{"formula": "wurtzite aluminum nitride", "case": "defect pair of Zn replacing Al and Zr replacing Al, charge state 0", "xc": "r2SCAN", "remark": "such values missed their lab check, which had only other elements", "initial-state Al 2p binding-energy shift from the perfect crystal (one atom 3.9 Å from the defect's centre, the lower in value of 2 sorts there) [eV]": -0.20, "initial-state Al 2p binding-energy shift from the perfect crystal (one atom 3.9 Å from the defect's centre, the higher in value of 2 sorts there) [eV]": 0.15, "initial-state Al 2p binding-energy shift from the perfect crystal (mean over 2 atoms 4.1 Å from the defect's centre) [eV]": -0.25, "initial-state Al 2p binding-energy shift from the perfect crystal (mean over 2 atoms 4.4 Å from the defect's centre) [eV]": -0.25, "initial-state Al 2p binding-energy shift from the perfect crystal (one atom 6.3 Å from the defect's centre) [eV]": 0.28}